Computed values

When MgHg3S4 [No. 156] is calculated with DFT-PBE, the formation energy is -0.44 eV per atom.
When Ca2Zr2SO5 [No. 31] is calculated with DFT-PBE, the formation energy is -3.02 eV per atom.
When BeTe [F-43m] is calculated with SevenNet-l3i5 (machine-learned potential), the formation energy is -0.39 eV per atom.
When In3Al3Sb5P [No. 8] is calculated with PET-OMat-S+D3(BJ) (machine-learned potential), the formation energy is -0.07 eV per atom.
When a freestanding sheet of LuVS6 [No. 6] (1L) is calculated with PBE+D3(BJ), the formation energy is -0.92 eV per atom.
We ran MACE-MPA-0 (machine-learned potential) on MgZn2O3 [No. 71] and found that its formation energy is -1.90 eV per atom.
We ran r2SCAN+D3(BJ) on BiSbSeTe2 [P2/m] and found that its formation energy is -0.27 eV per atom.
We ran PBE+SOC on TaNbTe8 [No. 89] (remark: doubtful: it includes the strain energy of another functional's geometry) and found that its formation energy is -0.27 eV per atom.
As measured, TaS2 (phase not stated) has a formation enthalpy of -84.6 kcal/mol, or -1.22 eV/atom (298 K). When 1T-TaS2 is calculated with DFT (LDA) (remark: doubtful: it includes the strain energy of another functional's geometry), the formation energy is -1.21 eV per atom.
When SnPb5O8 [No. 94] is calculated with optB86b-vdW (remark: doubtful: it includes the strain energy of another functional's geometry), the formation energy is -1.40 eV per atom.
In experiments on TiSi (Pnma), the formation enthalpy is -39.2 kcal/mol (orthorhombic). When FeB-type TiSi [Pnma] is calculated with DFT-PBE, the formation energy is -0.77 eV per atom.
We ran DFT-PBE on Pb5SeTe4 [No. 139] (remark: doubtful: it includes the strain energy of another functional's geometry) and found that its formation energy is -0.42 eV per atom.